Computed values

r2SCAN run on Sc4HfAl2 intermetallic [R-3m, #166] finished: formation energy = -0.24 eV per atom
r2SCAN run on HfNb3 intermetallic [Immm, #71] finished: formation energy = 0.04 eV per atom
r2SCAN run on Cu8Sn intermetallic [I4/mmm, #139] finished: formation energy = 0.04 eV per atom
r2SCAN run on Sc4MgPd2Ag intermetallic [R-3m, #166] finished: formation energy = -0.50 eV per atom